First-principles data

Q: What does r²SCAN give for BaSc2RuGe (P4/nmm, tetragonal)?
A: The density is 5.51 g/cm3, the E_coh is 4.79 eV per atom and the total DOS at the Fermi energy is 0.061 per eV per atom.